First-principles data

Formula	System	Method	Remark	O 1s binding energy shift in the initial-state approximation, relative to the O mean in the pristine film [eV]	Initial-state chemical shift of the O 1s XPS binding energy from the same atom's defect-free value [eV]
a-InGaZnO4 model prepared by cooling at 3 K/ps	O atom (bonded to 2 Ga and 1 Zn; 3.25 Å from the defect) at an O vacancy holding one H (charge -1; as H on metal; the missing O was bonded to 1 In, 1 Ga and 2 Zn; nearest metals Ga at 1.2 Å, Ga at 1.7 Å, Ga at 2.8 Å, Zn at 3.0 Å and In at 3.3 Å)	r2SCAN	not checked against measurements; a learned potential made the glass; it may ionize in a larger cell; metals trap two of the electrons, and in HSE06 such forms are almost never as stable as charge +1; without the cell's charged background, about 0.2 eV higher per unit of positive charge; with the core hole its sign may differ	-0.42	-0.45